Simulation summary

In2Ga5As5Sb2 (space group R3m); DFT (PBEsol); heat of formation -0.20 eV/atom
Ta3Pt2Ni (space group P21/m); hybrid DFT (HSE06); heat of formation -0.50 eV/atom
ZrPdGe2 (space group P4/nmm); MACE-MPA-0 (machine-learned potential); heat of formation -0.63 eV/atom
Na2HCl (space group P4/mmm); hybrid DFT (HSE06); heat of formation -1.00 eV/atom
Hf5N4 (space group R-3m); PET-MAD-S 1.6 (machine-learned potential); heat of formation -1.70 eV/atom
Ga7AlTe3Se5 (space group P3m1); DFT (LDA) (remark: doubtful: it includes the strain energy of another functional's geometry); heat of formation -0.45 eV/atom
cadmium silicon arsenide (space group Amm2); PET-OMAD-S (machine-learned potential); heat of formation 0.03 eV/atom [experiment: CdSiAs2 (I-42d): formation enthalpy -74.5 kJ/mol, or -0.193 eV/atom]
Hf3PbO (space group Cmcm); SevenNet-0 (machine-learned potential); heat of formation -0.99 eV/atom